Formula & Space group & Case & Functional & Remark & Result \\
\hline
TiRhCoSn & F-43m & (110) surface, 4.4 Å film & LDA & not the ground state & density of states within about 0.2 eV of the Fermi level 0.880 states/eV per atom; largest spin moment on one atom 0.000 μB \\
Zn2BaAsSb & P4/nmm, no. 129 & - & OFR2 & - & density of states within about 0.2 eV of the Fermi level 0.251 states/eV per atom \\
Zr6RuIn & R-3 & (10-10) surface, 7.0 Å film & HSE & - & density of states within about 0.2 eV of the Fermi level 0.861 states/eV per atom \\
La5P4As & - & (001) slab, approx. thickness: 11 Å, orientation: {110} (parent cubic basis), substitution: Nd for outermost La & GGA-PBEsol & doubtful & density of states within about 0.2 eV of the Fermi level 1.323 states/eV per atom \\
SnIn2Rh2 & P4/mbm, no. 127 & (100) slab, 10.6-Å-thick slab & optPBE-vdW & - & density of states within about 0.2 eV of the Fermi level 0.605 states/eV per atom \\
MoNbGe4 & C2/m, no. 12 & (110) slab, 9.3-Å-thick slab & SCAN+rVV10 & - & density of states within about 0.2 eV of the Fermi level 0.550 states/eV per atom \\
Ga2IrSc & P2_1/m, no. 11 & (001) slab, 4.8-Å-thick slab & GGA-PBEsol & - & density of states within about 0.2 eV of the Fermi level 0.661 states/eV per atom \\
TaTiCN & R3m, no. 160 & - & optB88-vdW & - & density of states within about 0.2 eV of the Fermi level 0.342 states/eV per atom; mean Fermi velocity 6.472 10⁵ m/s \\
Cu6Ag & Immm, no. 71 & (010) slab, 7.0-Å-thick slab & GGA-PBEsol & doubtful & density of states within about 0.2 eV of the Fermi level 0.317 states/eV per atom \\
Hf3Zr2Mn & Cmmm & (100) surface, 7.3 Å film & TM & - & density of states within about 0.2 eV of the Fermi level 1.568 states/eV per atom \\
Hf4GaGeC2 & P-6m2 & - & r²SCAN & - & density of states within about 0.2 eV of the Fermi level 0.322 states/eV per atom \\
Pt3Fe2Mo & P4/mmm, no. 123 & (110) slab, 3.8-Å-thick slab & HSEsol & doubtful & density of states within about 0.2 eV of the Fermi level 0.326 states/eV per atom \\
Sn6Cu5Au & R-3, no. 148 & (11-20) slab, 10.8-Å-thick slab & GGA-PBEsol & - & density of states within about 0.2 eV of the Fermi level 0.424 states/eV per atom \\
GaRh2Mn & Fm-3m, no. 225 & (110) slab, 8.4-Å-thick slab & GGA-PBEsol & - & density of states within about 0.2 eV of the Fermi level 0.884 states/eV per atom; spin polarisation near the Fermi level 47.76 %; largest spin moment on one atom 3.775 μB \\
InAuHf & Cmcm, no. 63 & - & mBEEF & - & density of states within about 0.2 eV of the Fermi level 0.370 states/eV per atom \\
Zn3Pd2Sr2 & C2/m, no. 12 & (110) slab, 11.4-Å-thick slab & r2SCAN+D3(BJ)-ATM & - & density of states within about 0.2 eV of the Fermi level 0.461 states/eV per atom \\